Simulation summary

| Crystal | Space group | System | Theory | Result |
|---|---|---|---|---|
| SrMg9Al2 | I41/amd, No. 141 | (1 1 0) surface plane, outermost layer SrMg, subsurface 2 Mg and, on the other side, outermost layer 2 Mg, subsurface 2 Mg and 2 Al | DFT (r2SCAN) | γ_avg 0.76 J/m^2; directionally averaged mean tensile surface stress f 0.8 N/m |
| epsilon-gallium(II) selenide | - | As-on-Se substitution (AsSe), 2i, frac. coords. 2/3 1/3 0.15, growth conditions minimizing the defect's E_form | r2SCAN+rVV10 with HSE06 band edges | ΔH_f (E_F = E_VBM + E_g/2) 0.42 eV |
| MgSn2O3 | Pnma, No. 62 | Sn vacancy (VSn), 4c site at fractional coordinates (0.36, 0.25, 0.83), growth optimized for forming this defect | r2SCAN with HSE06 band edges | ΔH_f (E_F = E_VBM + E_g/2) 0.80 eV |
| ethylenediammonium tetrachlorocadmate (C2H10CdCl4N2) | P21/c, No. 14 | (0 0 1) surface plane, outermost layer HCl, subsurface H, from the bulk band edges | hybrid DFT (HSE06) | electron affinity χ 2.9 eV |